Computed values

formula; symmetry; theory; remark; top zone-centre optical mode [cm^-1]
BiNF3; C2/c, #15; r2SCAN+rVV10; without LO-TO splitting; 2411
CuAu-ordered Ga0.5Al0.5As; P-4m2, #115; r2SCAN; without LO-TO splitting; 375
La3PSe6; Cmc2_1, #36; r2SCAN+rVV10; without LO-TO splitting; 340
Al3Mo; C2/m, #12; r2SCAN; without LO-TO splitting; 418
CaZnOS; Pnma; r2SCAN; without LO-TO splitting; 612
langasite-type NbAl3Ca3Si2O14; -; r2SCAN; without LO-TO splitting; 998
TiHfSi2O8; I-4m2, #119; r2SCAN; without LO-TO splitting; 1069
SrMnC2O6; R-3, #148; r2SCAN+U; without LO-TO splitting; 1430
SmRuAsO; P4/nmm; r2SCAN; without LO-TO splitting; 479
lithium antimonide (Li3Sb); Fm-3m, #225; r2SCAN; without LO-TO splitting; 337
Rh5Y; P6/mmm, #191; r2SCAN; "has imaginary modes; without LO-TO splitting"; 275
Ba4Bi2O; I4/mmm; r2SCAN+rVV10; "has imaginary modes; without LO-TO splitting"; 202